Computed values

Crystal	Symmetry	Case	Functional	Formation energy with Fermi level in mid gap [eV]
BaCa2MgSi2O8	P-3	Al on Si's site, in the growth that favours it most	r2SCAN with HSE06 band edges	-0.26